Simulation summary

At the r2SCAN level, Zr2TiGeO8 in Pmmm shows a relative permittivity εr (electronic contribution, averaged over directions) of 5.243 and a n∞ (orientational average) of 2.290.
According to PBEsol, As1 Br3 Cl3 Mg1 Rb1 in P1 has a relative permittivity εr (electronic contribution, averaged over directions) of 3.413 and a n∞ (orientational average) of 1.847.
According to AK13, Ba4Hf3PbO12 in P4/mmm has a relative permittivity εr (electronic contribution, averaged over directions) of 4.508 and a n∞ (orientational average) of 2.123.
According to PBEsol, Zn6Se5O in P31m (remark: doubtful) has a relative permittivity εr (electronic contribution, averaged over directions) of 7.504, a lattice thermal conductivity at 300 K, averaged over x, y and z of 8.585 W/m·K, an in-plane (⊥ c) lattice thermal conductivity at 300 K of 8.352 W/m·K, a c-axis κ_lat at 300 K of 9.049 W/m·K, a mean phonon thermal conductivity κph at 300 K, excluding phonon-isotope scattering of 8.890 W/m·K and a n∞ (orientational average) of 2.739.
According to r2SCAN, Cd1 Cl3 F1 K2 in Immm has a relative permittivity εr (electronic contribution, averaged over directions) of 2.536 and a n∞ (orientational average) of 1.592.
According to PBEsol, Au1 Lu1 Te2 in R-3m (remark: doubtful) has a relative permittivity εr (electronic contribution, averaged over directions) of 8.796 and a n∞ (orientational average) of 2.966.
According to r2SCAN+D3(BJ), BiNbO4 in Cmc21 (+1.5% uniaxial strain along [010]) has a relative permittivity εr (electronic contribution, averaged over directions) of 5.859 and a n∞ (orientational average) of 2.420.
At the LDA level, Cl6 Cs1 Hg1 In1 in P312 shows a relative permittivity εr (electronic contribution, averaged over directions) of 2.961, a n∞ (orientational average) of 1.721, a birefringence Δn (ne − no) of -0.159 and a minimum optical phonon frequency ω_min at the Γ point (imaginary modes negative) of 27.94 cm-1.